{"formula": "Ba₂Ca₂Cu₃O₈", "sg": "I4/mmm", "case": "(001) face", "xc": "r2SCAN meta-GGA", "surface energy γ [J/m²]": 0.38}
{"formula": "potassium molybdate", "sg": "C2/m", "case": "(401̄) face", "xc": "r2SCAN+rVV10", "surface energy γ [J/m²]": 0.39}
{"formula": "TiSi2N4", "sg": "P-3m1", "case": "(0001) surface", "xc": "r2SCAN+rVV10", "VBM depth below vacuum [eV]": 6.22}
{"formula": "KLi3Ba2Y2ZrO9", "sg": "C2221", "xc": "G₀W₀@r2SCAN", "computed G₀W₀ quasiparticle band gap [eV]": 5.98}
{"formula": "RbCuZrSeS₂", "sg": "Cmcm", "xc": "HSE06 hybrid DFT", "computed VBM–CBM gap [eV]": 1.20}
{"formula": "In4TiS4", "sg": "P21/c", "xc": "HSE06 hybrid DFT", "computed VBM–CBM gap [eV]": 1.55}
{"formula": "Sr2C3", "sg": "C2/m", "xc": "HSE06 hybrid DFT", "computed E_g^dir [eV]": 1.71, "computed band gap including spin-orbit coupling [eV]": 1.61}
{"formula": "barium oxide", "sg": "P6₃/mmc", "xc": "HSE06 hybrid DFT", "computed VBM–CBM gap [eV]": 3.49, "experiment": "BaO (Fm-3m): band gap = 3.9 eV"}
{"formula": "InPF6", "sg": "R-3", "case": "(3-1-21) surface", "xc": "r2SCAN meta-GGA", "surface energy γ [J/m²]": 0.12}
{"formula": "La₇BiO₁₂", "sg": "R3̄", "xc": "r2SCAN with spin-orbit coupling", "r2SCAN Rashba fraction of the CBM spin texture [%]": 0.00, "r2SCAN VBM valley splitting [meV]": 0.000}
{"formula": "bismuth scandate", "sg": "Pca2₁", "xc": "r2SCAN meta-GGA", "ρ [g/cc]": 7.36, "cohesive energy (E_coh) [eV atom⁻¹]": 5.50}
{"formula": "K8Sc9Zr18O18N18", "sg": "Cm", "case": "(001) surface", "xc": "the study of adsorption in HSE06 (starting from r2SCAN's structures)", "CO adsorption energy (HSE06) [eV]": -0.21}
{"formula": "Sc₂MgZrAs₄", "sg": "I4/mmm", "xc": "r2SCAN meta-GGA", "shear modulus μ [GPa]": 57, "Young's modulus (Y) [GPa]": 141}
{"formula": "Cs₂MgAlGe₂", "sg": "P4̄m2", "xc": "r2SCAN meta-GGA", "bulk modulus [GPa]": 14}
{"formula": "TaMnFeSi", "sg": "F4̄3m", "xc": "r2SCAN meta-GGA", "net magnetization [μB/atom]": 0.00}
{"formula": "CrMoAs₂₂Te₁₂Se₂₄", "sg": "P1", "xc": "r2SCAN+rVV10", "remark": "the magnetic order is undecided", "largest atomic magnetic moment [μB]": 2.98, "magnetization [T]": 0.05, "energy of the lowest non-ferromagnetic order relative to the ferromagnetic state [meV per magnetic atom]": 0.0}
{"formula": "copper(II) chromate", "sg": "P2₁/m", "xc": "r2SCAN+rVV10", "largest atomic magnetic moment [μB]": 0.60, "magnetization [T]": 0.00, "energy of the lowest non-ferromagnetic order relative to the ferromagnetic state [meV per magnetic atom]": -50}
{"formula": "IrSbO₃", "sg": "R3̄", "xc": "HSE06 hybrid DFT", "computed VBM–CBM gap [eV]": 2.01}
{"formula": "Cs2CdInOF5", "sg": "I4mm", "xc": "r2SCAN+rVV10", "net magnetization [μB/atom]": 0.00}
{"formula": "HfTa2Au", "sg": "P4/nmm", "xc": "r2SCAN meta-GGA", "ΔH_f [eV atom⁻¹]": -0.24}
{"formula": "Mg₄CdS₅", "sg": "I4̄", "xc": "HSE06 hybrid DFT", "computed VBM–CBM gap [eV]": 4.01}
{"formula": "ZnAlON", "sg": "Pca2₁", "xc": "r2SCAN meta-GGA", "net magnetization [μB/atom]": 0.00}
{"formula": "Hf₉Si₈N₁₆", "sg": "P31m", "case": "spin-paired calculation", "xc": "r2SCAN meta-GGA", "ρ [g/cc]": 8.28, "cohesive energy (E_coh) [eV atom⁻¹]": 6.59, "DOS(E_F) [per eV per atom]": 0.095}
{"formula": "Ca₃Ag₈NiV₁₆O₄₈", "sg": "P4", "xc": "r2SCANh", "remark": "the magnetic order is undecided", "largest atomic magnetic moment [μB]": 1.68, "magnetization [T]": 0.02}
{"formula": "LiZn₂BS₄", "sg": "Pna2₁", "xc": "HSE06 hybrid DFT", "computed E_g^dir [eV]": 3.90, "ρ [g/cc]": 3.32, "energy above the convex hull of competing phases [meV per atom]": 33}
{"formula": "W18CS35", "sg": "P3m1", "xc": "HSE06 hybrid DFT", "computed VBM–CBM gap [eV]": 0.96}
{"formula": "FeRhB", "sg": "Cmcm", "xc": "r2SCAN meta-GGA", "ΔH_f [eV atom⁻¹]": -0.17}
{"formula": "Co2AuGe4", "sg": "R-3m", "xc": "r2SCAN meta-GGA", "ΔH_f [eV atom⁻¹]": -0.01}
{"formula": "CdZn₃O₄", "sg": "Pmn2₁", "xc": "an optimally tuned hybrid (PBE-based)", "optimally tuned short-range exact-exchange fraction [%]": 25.2, "spread of the Wannier function used for tuning [Å²]": 1.54}
{"formula": "Sc₄BiSb₃", "sg": "Pm3̄m", "xc": "r2SCAN+rVV10", "bulk modulus [GPa]": 71}
{"formula": "BaLa₁₁", "sg": "P3̄m1", "xc": "a learned potential, on slabs that it relaxed and DFT didn't", "average surface energy of the equilibrium crystal shape from slabs relaxed with a machine-learned potential rather than DFT [J/m²]": 0.74, "area fraction of the dominant facet family in the Wulff shape (MLIP-relaxed slabs, no DFT relaxation) [%]": 39, "equilibrium crystal shape (ECS) flatness (slabs relaxed by ML potential, not DFT)": 1.54, "Wulff shape elongation (MLIP-relaxed slabs, no DFT relaxation)": 1, "sphericity of the equilibrium crystal shape from slabs relaxed with a machine-learning potential rather than DFT": 0.89}
{"formula": "Mg6TaSb2N9", "sg": "C2/m", "xc": "r2SCAN meta-GGA", "computed band gap including spin-orbit coupling [eV]": 2.50}